Simulation summary

formula & space group & system & theory & result & experimental value \\
\hline
monoclinic ordered Sc₀.₈₇₅In₀.₁₂₅N & C2/m & - & HSE06 & theoretical bandgap 1.51 eV & - \\
tetragonal Fe₂CoIn & P4/mmm & - & PET-OMat-S (machine-learned potential) & C44 77.35 GPa; Poisson's ratio (Hill) 0.325 & - \\
monoclinic Al₅InP₄As₂ & Cm & - & PBEsol & formation energy from the elements -0.45 eV/atom & - \\
orthorhombic CdSiH₃F₃ & Pmmm & - & SevenNet-l3i5 (machine-learned potential) & lowest Γ-point phonon frequency excluding acoustic modes (imaginary reported as negative) -643.6 1/cm & - \\
PdCoO₂ delafossite & - & - & PBE & density ρ 7.770 g/cm3; average distance from each atom to its closest neighbor 1.937 angstrom; cell length a 2.861 angstrom & a = 2.83, c = 17.743 Å (delafossite) \\
rhombohedral ordered Si₂.₅Sn₀.₅C₂ & R3m & at 1.5 GPa & GFN1-xTB (tight binding) & volume per atom 13.0 Å³/atom & - \\
tetragonal V₃Fe₃Co₂ & P4̄m2 & - & PBEsol & volume per atom 11.3 Å³/atom & - \\
PtNiSi2 & Pmc21 & - & PBEsol & longest center-to-vertex distance in the Si coordination polyhedron 2.742 angstrom & - \\
trigonal SrBiSbO₆ & P312 & at 20 GPa & r2SCAN & electron effective mass m* 0.44 mₑ & - \\
tetragonal BiAsO₄ & I4₁/a & - & PBE & theoretical bandgap 2.46 eV & - \\
tetragonal Ba₂FeNiO₆ & P4/mmm & - & PBEsol & near-Fermi-level density of states (DOS, window half-width ≈ 0.2 eV) 0.704 states/eV per atom; spin polarization P close to the Fermi level -65.28 %; maximum local spin moment 2.681 Bohr magnetons & - \\
hexagonal AgBeSb & P6₃mc & - & PBEsol & theoretical bandgap 0.00 eV & - \\